An Al-on-C substitution in 3C-silicon carbide (space group F-43m) (defect charge +3, 2S = 2, off-center Al (vacancy-interstitial-like geometry), phonon-carrier scattering not included) was studied in r2SCAN + T-matrix and Boltzmann transport (remark: this method missed its lab check on dopants that give free carriers; the defect's scattering is probably a little low; leaves out scattering by the defect's spin or reorientation; may not be converged in the phonon mesh), where its concentration of defects at which the phonon thermal conductivity at room temperature falls by 10% equals 1.9e+18 cm⁻³ and its concentration of defects at which the phonon thermal conductivity at room temperature falls by 50% equals 3.6e+19 cm⁻³.